First-principles data

| Crystal | Space group | Case | Method | Energy relative to the Pm order [meV/atom] |
|---|---|---|---|---|
| Pb2SeTe | P2/m | P4/mmm order | r2SCAN meta-GGA | 24.29 |